Simulation summary

r2SCAN+rVV10 gives the (100) surface of Ba2Au (I4/mcm) (3.9 Å film) a surface energy σ of 0.51 J/m².
BEEF-vdW predicts that the FrLiMgTe2 (100) surface (I-4m2) (13.9 Å thick layer) (remark: doubtful: it includes the strain energy of another functional's geometry) has a surface energy σ of 0.43 J/m².
PBEsol gives the TlHF2 (100) surface (I4/mcm) (14.6 Å thick layer) a surface energy σ of 0.15 J/m².
PBEsol gives the RuCoAl (001) surface (Cmcm) (4.2 Å thick layer) a surface energy σ of 2.07 J/m².
PBEsol predicts that the Ta5W6Mo (001) surface (Immm) (6.8 Å thick layer) has a surface energy σ of 3.33 J/m².
PET-OMat-S (machine-learned potential) predicts that the ordered Ta0.2Nb0.8Mn (110) surface (P4/mmm) (8.6 Å thick layer) has a surface energy σ of 2.45 J/m².
WC predicts that the FeAl3 (001) surface (P42/mnm) (15.7 Å thick layer) (remark: doubtful: it includes the strain energy of another functional's geometry) has a surface energy σ of 2.30 J/m².
PBEsol predicts that the Pd3ZnIn2 (101) surface (P4/mmm) (12.0 Å thick layer) has a surface energy σ of 1.43 J/m².
PBEsol gives the (100) surface of LaAu2Ag2 (I4/mmm) (10.0 Å film) a surface energy σ of 1.15 J/m².
HSE06 gives the YRhBi2 (100) surface (P4/nmm) (11.3 Å thick layer) (remark: doubtful: it includes the strain energy of another functional's geometry) a surface energy σ of 0.66 J/m².
r²SCAN gives the Ta2Mo (100) surface (P4/nmm) (8.0 Å thick layer) a surface energy σ of 3.13 J/m².
SOGGA predicts that the TiMnAl2 (110) surface (P4/mmm) (7.8 Å thick layer) (remark: doubtful: it includes the strain energy of another functional's geometry) has a surface energy σ of 2.09 J/m².
MACE-MPA-0 (machine-learned potential) predicts that the (101) surface of Hf4CuP (P4/mcc) (4.0 Å film) has a surface energy σ of 1.70 J/m².
PET-OMat-S (machine-learned potential) predicts that the CrB-type YGe (110) surface (3.9 Å thick layer) has a surface energy σ of 1.35 J/m².
HSE06 gives the (111) surface of AuAg3In8 (Pm-3m) (3.8 Å film) (remark: doubtful: it includes the strain energy of another functional's geometry) a surface energy σ of 0.52 J/m².
MACE-MPA-0 (machine-learned potential) gives the (100) surface of Cd5S2Se3 (C2) (14.2 Å film) a surface energy σ of 0.56 J/m².
PBEsol predicts that the Ti6ZnAs2 (10-10) surface (P-62m) (5.9 Å thick layer) has a surface energy σ of 2.17 J/m².
PBEsol predicts that the Y2AuP2O (110) surface (C2/m) (11.5 Å thick layer) has a surface energy σ of 1.23 J/m².
PBEsol predicts that the (11-20) surface of ZrCrAlC (P-6m2) (6.1 Å film) has a surface energy σ of 2.06 J/m².
PBEsol gives the Fe4Co3Pd (110) surface (I41/amd) (8.1 Å thick layer) a surface energy σ of 2.28 J/m².
HISS gives the scheelite-type LuPO4 (001) surface (13.7 Å thick layer) (remark: doubtful: it includes the strain energy of another functional's geometry) a surface energy σ of 0.84 J/m².
PET-OMat-S (machine-learned potential) predicts that the TbRh2B2C (100) surface (I4/mmm) (5.6 Å thick layer) has a surface energy σ of 1.80 J/m².
r2SCAN+D3(BJ)-ATM gives the ordered LiBr0.5I0.5 (010) surface (Cm) (4.3 Å thick layer) (remark: doubtful: it includes the strain energy of another functional's geometry) a surface energy σ of 0.22 J/m².
PBEsol gives the LaInOSe2 (100) surface (P4/nmm) (4.1 Å thick layer) a surface energy σ of 0.39 J/m².